Within DFT (PBEsol), MgAuIn (No. 216) is found to have a formation energy of -0.41 eV per atom. AsScSeTe2 (No. 166) was studied in SevenNet-l3i5 (machine-learned potential) (remark: doubtful: it includes the strain energy of another functional's geometry), where its formation energy equals -0.69 eV per atom. AuCu4In (No. 156) was studied in DFT (PBEsol), where its formation energy equals 0.17 eV per atom. Within LAK, Ga2SbTe4 (No. 87) (remark: doubtful: it includes the strain energy of another functional's geometry) is found to have a formation energy of -0.16 eV per atom. V2Nb2CN3 (No. 99) was studied in OFR2 (remark: doubtful: it includes the strain energy of another functional's geometry), where its formation energy equals -1.03 eV per atom. ZrZn (No. 123) was studied in r2SCAN+D3(BJ), where its formation energy equals -0.33 eV per atom. RbLi2ScSb2 (No. 164) was studied in hybrid DFT (HSE06), where its formation energy equals -0.80 eV per atom. CsRbSb2STe3 (No. 1) was studied in DFT (r2SCAN), where its formation energy equals -0.68 eV per atom. Within DFT (r2SCAN), LaRhNi (No. 74) is found to have a formation energy of -0.54 eV per atom. Within rev-vdW-DF2, PtPdCuSn (No. 119) is found to have a formation energy of -0.23 eV per atom. K4Na2AsP (No. 187) was studied in DFT (PBEsol), where its formation energy equals -0.32 eV per atom. Within optB88-vdW, LiZn2GaS4 (No. 121) is found to have a formation energy of -1.06 eV per atom. MgNbGa2 (No. 123) was studied in MACE-MPA-0 (machine-learned potential), where its formation energy equals -0.21 eV per atom. Sc6Sn2O (No. 225) was studied in DFT (LDA), where its formation energy equals -1.21 eV per atom. CaInAl (No. 189) was studied in TM (remark: doubtful: it includes the strain energy of another functional's geometry), where its formation energy equals -0.27 eV per atom. Within WC, InHHfF6 (P1) (remark: doubtful: it includes the strain energy of another functional's geometry) is found to have a formation energy of -2.76 eV per atom. AlGaO3 (No. 36) was studied in HSE06+D3(BJ), where its formation energy equals -2.50 eV per atom. TiWCrC3 (No. 156) was studied in r2SCAN+rVV10, where its formation energy equals -0.34 eV per atom. Within DFT (LDA), cobalt phosphoselenide (No. 31) (remark: doubtful: it includes the strain energy of another functional's geometry) is found to have a formation energy of -0.57 eV per atom. Within r2SCAN+SOC, LaAuGa (No. 44) is found to have a formation energy of -0.93 eV per atom. Within hybrid DFT (HSE06), PdGeSi (No. 107) is found to have a formation energy of -0.03 eV per atom. Within DFT (LDA), CsRbH2I4 (No. 97) is found to have a formation energy of -1.10 eV per atom. Al2AsSb (No. 160) was studied in DFT (PBEsol), where its formation energy equals -0.23 eV per atom. Within DFT (LDA), In2Al5As4Bi3 (No. 160) is found to have a formation energy of -0.17 eV per atom.